Simulation summary

compound, space group, theory, mean atomic volume [Å3/atom]
SnSi2O6, "C2, monoclinic", PBEsol, 14.2